Calculated properties

| Formula | Space group | Case | Functional | Fundamental gap from one-shot GW on top of HSE06 including spin–orbit effects [eV] | Conduction-band-edge exchange splitting ΔE_ex (G₀W₀/HSE06 + SOC) [eV] | HSE06+G0W0+SOC energy of the lowest empty d level relative to the conduction band minimum [eV] |
|---|---|---|---|---|---|---|
| manganese tungsten oxide (MnWO4) | P2/c | start: HSE06 | spin-polarised G0W0@HSE06 (with r2SCAN+U's spin-orbit coupling added) | 3.94 | 0.00 | 0.00 |